compound  symmetry  functional  net magnetization [Bohr magnetons per atom]
iron(III) tantalate  C2/m, No. 12  r2SCAN  0.83